ZnMgO₂ [P3̄m1], at 20 GPa by SCAN+rVV10 (remark: doubtful: the cell isn't fully relaxed) => volume 9 Å³/atom